First-principles data

Formula	Case	Theory	Remark	Result
surface reaction MoO₂I₂* + Zn* ⟶ MoO₂I* + ZnI* on the Mo(110) slab	-	RPBE//rev-vdW-DF2	the barrier may be too low, as DFT didn't follow the whole path	transition-state energy relative to the separately adsorbed reactants 0.78 eV
the reaction Ru(cod)* + O* → Ru(cyclo[CCH2CH2CHCHCH2CH2CH])* + OH* on Ru(0001)	cod: 1,5-cyclooctadiene	RPBE//rev-vdW-DF2	-	transition-state energy relative to the separately adsorbed reactants 1.29 eV
Langmuir–Hinshelwood step NH₃* + Cl* → NH₂* + HCl* on the (111) surface of Rh precovered with 6.0 Cl per nm²	periodic surface cell of 1.01 square nanometres	r2SCAN+rVV10//rev-vdW-DF2	the same calculation in rev-vdW-DF2 missed its lab check on clean surfaces' barriers; the slab's lower magnetic state isn't used	transition-state energy relative to the separately adsorbed reactants 2.13 eV; reverse Ea relative to isolated adsorbed products 0.65 eV